DFT results

gas-phase intermediate of the ligand exchange VCl4 + Al(N(CH3)2)3 → V(N(CH3)2)Cl3 + Al(N(CH3)2)2Cl, doublet, with both the old and the new bonds, off the path / PBE0-D3(BJ)//ωB97X-D3(BJ) (remark: not checked against measurements) / H_rel (298 K, separated reactants as zero) -139.7 kJ mol⁻¹
MgO (Fm-3m), vanadium (V, which isn't a vacancy) on Mg's site, in its lowest form at each charge / DFT-HSE06 (remark: not checked against measurements) / relaxation volume in charge state +1 with the Fermi level at the valence band maximum 0.3 Å³ / Ω_rel for q = +1 with E_F at the conduction-band minimum 10.6 Å³
monoclinic ZrO2 (P21/c), Cl on O's site next to Nb on Zr's site, charge +1, spin 1/2, on the O site with 3 Zr at a mean 2.09 Å, about C1 symmetry, nucleus: Zr with 7 O at 2.04 to 2.26 Å, 3.35 Å from the atom with the most spin / r2SCAN on HSE06 geometries / spin density integrated over the atom's Voronoi cell 0.010 electrons
α-cristobalite SiO2(101) with 4.9 single silanols per nm², band of the O-H stretch of OH bonded to Si (one mode per cell) at the reacting site before the step O-SiMe3* + HfCl4 → O-HfCl3* + SiMe3Cl (earlier: SiMe3(NMe2) binds at O-H and loses NMe2 as HNMe2), 1.6 nm² cell / r2SCAN+rVV10 (remark: such values missed their lab check in r2SCAN+rVV10) / harmonic frequency 3783 cm-1 / ν_anh (Morse estimate) 3594 cm-1 / harmonic wavenumber with deuterium substituted for hydrogen 2755 cm-1
hydroxylated monoclinic HfO2(-111) slab carrying 2.3 bridging and 2.3 terminal OH groups per square nanometer, band of the Mo-O stretch of O bonded to Mo (one mode per cell) at the reacting site after the step O-H* + O-MoO2Cl* → (O)2MoO2* + HCl (earlier: MoO2Cl2 binds at O-H and loses Cl as HCl), A_cell = 1.3 nm² / r2SCAN+rVV10 (remark: such values missed their lab check in r2SCAN+rVV10; other bonds also changed, which the equation doesn't show; the product may have lower forms) / harmonic frequency 1016 cm-1 / harmonic wavenumber with deuterium substituted for hydrogen 1016 cm-1
surface obtained by adding 1.2 H atoms per nm² to bare Mo(110), recoil ejection of Mo from the surface, outward normal kick, Mo site with 10 Mo-Mo and 1 Mo-H bonds to the surface, 1.11 Å down from the uppermost atom, 0.84 nm² surface cell at 0 K / r2SCAN+rVV10 on r2SCAN geometries (remark: the same calculation in r2SCAN missed its lab check on differences between elements' cohesive energies) / neutral Mo removal energy at frozen geometry 7.77 eV
near-interface V_O, a-Al2O3 on bixbyite In2O3(001), d = 3.1 Å from interface 2 into a-Al2O3, local coordination 3 × Al / HISS (remark: one site in one model; one charge is only metastable; the same calculation in HSE06 missed its lab check) / thermodynamic charge transition level ε(+1/0) above the valence-band maximum of bixbyite In2O3 4.06 eV
atomic H adsorbed on Rh(111) precovered with 1.9 hfac per nm², 1.57 nm² cell, hfac: hexafluoroacetylacetonate / RPBE//rev-vdW-DF2 (remark: the same calculation in rev-vdW-DF2 missed its lab check on clean surfaces) / E_form (ref. H2(g)) -0.27 eV
Sc,H-codoped polar orthorhombic Hf0.5Zr0.5O2 (Pca2₁) with Sc on 3.12% of cation sites and H on 1.56% of anion sites, fully relaxed Zr16Hf15ScO63H supercell, one special quasi-random structure / DFT-r2SCAN (remark: not checked against measurements) / a 5.261 Å / unit-cell edge b 5.049 Å / c lattice parameter 5.080 Å
wurtzite CdS (P63mc) with I on 1.39% of the S sites (2.8×10²⁰ cm⁻³), periodic array of neutral dopants, at the undoped r2SCAN+rVV10 lattice, no spin-orbit coupling / LAK on r2SCAN geometries (remark: not checked against measurements) / band velocity at E_F normalised to the undoped value after correction for band folding by the dopant array 1 / Fermi-surface spectral weight of the unfolded band 99 % / site-projected band weight on I (Fermi surface) 0.6 % / host band weight on the substitution site before doping (at the Fermi surface) 0.7 %
the gas-phase dissociative electron attachment e⁻ + Hf(NMe2)3(SMe) → Hf(NMe2)2(SMe)⁻ + NMe2 / r2SCAN-D4//ωB97X-D3(BJ) (remark: not checked against measurements) / minimum energy thermochemically required for the reaction at 0 K 3.79 eV
amorphous oxide of Ga and Zn in the atomic ratio 1:1, O atom (bonded to 1 Ga and 3 Zn at 1.81 to 2.28 Å), quenched structure 6, no defects / r2SCAN with semicore states (remark: such values missed their lab check; a learned potential made the glass; the sign means little, as η is near 1) / ¹⁷O quadrupole coupling constant (C_Q) -4.26 MHz
zinc-blende GaAs, vacancy–B defect pair (V_As–B_Ga), defect charge +3, point group C3v / HSE06 at r2SCAN's lattice / ⟨d(B–As)⟩ (defect B, 3 neighbors, 64-site cell, 1 k-point) 2.053 Å
O dangling bond (backed by one Si) with Cl in place of the O near the interface of SiO2 on Si(001) (model 2), at a depth of 3.8 Å in amorphous SiO2 from interface 2 / DFT-HSE06 (remark: one site in one model; its depth differs with its charge; not checked against measurements) / reaction energy for passivation exchanging atoms with gas-phase Cl2 and O2, Fermi level at mid-gap of Si, exothermic negative -0.12 eV
O3/c(2×2)-Cl/Cu(100), θ(Cl) = 0.5 ML in fourfold hollow sites, coverage 0.99 per nm², reacted: split into O2 (unbound) and O (on Cu), 1 O-O bond opened / vdW-DF2 (remark: not checked against measurements; other products may be lower) / ΔE_ads, reactive, from the gas phase (exothermic < 0) -1.80 eV
Si2N2O (Cmc21), B on Si's site next to N on O's site, charge -1, spin 1/2, about C1 symmetry / r2SCAN on HSE06 geometries / total spin-up minus spin-down population of the B atoms -0.01 electrons / total spin-up minus spin-down population of the N atoms 0.98 electrons / total spin-up minus spin-down population of the O atoms 0.01 electrons / total spin-up minus spin-down population of the Si atoms 0.02 electrons
short-circuited CoSi2(001)/Hf0.5Zr0.5O2(001)/CoSi2(001) capacitor with a ferroelectric Pca2_1 film and Si-terminated electrodes, 8 cation planes thick, ordered alloy, fluorite-type CoSi2 strained to fit the film, abrupt single-domain model, polarization counted from cubic fluorite, with 1/2 H added for each outermost cation at its top interface, polarized away from the top interface, planes counted from the interface that the polarization points away from / r2SCAN+rVV10 (remark: not checked against measurements; the electrode is strained by up to 5.1%) / avg. cation Bader charge, cation plane no. 1 2.59 e / avg. cation Bader charge, cation plane no. 2 2.67 e / avg. cation Bader charge, cation plane no. 3 2.67 e / avg. cation Bader charge, cation plane no. 4 2.67 e / avg. cation Bader charge, cation plane no. 5 2.67 e / avg. cation Bader charge, cation plane no. 6 2.67 e
ordered Mg0.25Zn0.75Se (P-43m), Zr incorporated on the Mg sublattice, ordered alloy / DFT-HSE06 / highest stable charge state 2 e / minimum stable charge state 0.00 e
sublimation Ag3(C5HF6N2)3(s) → Ag3(C5HF6N2)3(g) (C5HF6N2 has SMILES FC(F)(F)c1cc(C(F)(F)F)[n-]n1), type: molecular crystal, space group: P-1, Z (primitive): 2, model: ordered (actual crystal disordered) / r2SCAN-D4//rev-vdW-DF2 (remark: the same calculation in rev-vdW-DF2 missed its lab check on differences between like compounds) / ΔE_sub (static, no vibrations) 184.4 kJ mol⁻¹ / solid-to-gas enthalpy change at 298 K 179.3 kJ mol⁻¹ / dispersion component (D4) of the static energy of sublimation 111.0 kJ mol⁻¹
amorphous InGaZnO_x (In/Ga/Zn molar ratio 2/1/3), H atom (of a hydroxyl; nearest O at 1.004 and 1.56 Å; its O has Zn at 1.97 Å (which has 4 O), In at 2.14 Å (6 O)) at interstitial H (charge -1; as a hydroxyl; nearest metals Zn at 2.3 Å, In at 2.5 Å, Zn at 2.6 Å, In at 2.8 Å and In at 2.8 Å) / LAK on r2SCAN geometries (remark: such values missed their lab check, which had only other elements; a learned potential made the glass; it may ionize in a larger cell; metals trap two of the electrons, and in HSE06 such forms are almost never as stable as charge +1) / ²H NMR quadrupolar coupling parameter C_Q 0.177 MHz / EFG tensor asymmetry 0.15
diamond (C), C–As defect pair (C_i–As_C), charge -1, Cs symmetry, further mode above the host's phonon bands: the 3rd highest of 3 calculated, largest on a C with 4 C as neighbours / DFT-r2SCAN (remark: the defect has a further local mode, which wasn't calculated) / harmonic vibrational frequency 1413 cm-1
Nb_5 cluster on a 1T-HfS2 monolayer, prior to any reaction with the substrate / r2SCAN+rVV10 (remark: this method missed its lab check) / flat-lying to heaped or upright conversion energy -0.74 eV
EtSH adsorbed on amorphous Si3N4 with 4.3 F and 4.3 NH per nm², 0.86 intact molecules per nm² / r2SCAN+rVV10 (remark: not checked against measurements; one small patch, and a learned potential made the glass; the surface is metastable, as it has a lower form) / E_ads (negative for stable adsorption) -0.58 eV
Pd2Al3 (P-3m1), O at a vacancy of Pd near Pd on Al's site, substituting one 2d Al atom / DFT-r2SCAN / displacement of the O atom from the nearest ideal Pd lattice site 1.46 Å